Simulation summary

An O atom (bonded to 2 In and 1 Ga; 2.98 Å from the defect) at an O vacancy holding two H (charge 0; as two H on metals; the missing O was bonded to 2 In, 1 Ga and 1 Zn; nearest metals Ga at 1.8 Å, In at 2.2 Å, In at 2.3 Å, Zn at 2.3 Å and In at 3.6 Å) in a-InGaZnO4 (cooling rate 270 K/ps) was studied in r2SCAN (remark: not checked against measurements; a learned potential made the glass; with the core hole its sign may differ), where its initial-state O 1s binding energy relative to the average for oxygen in the defect-free film equals -0.35 eV and its O 1s binding energy shift without final-state effects, relative to the same atom in the absence of the defect equals -0.28 eV.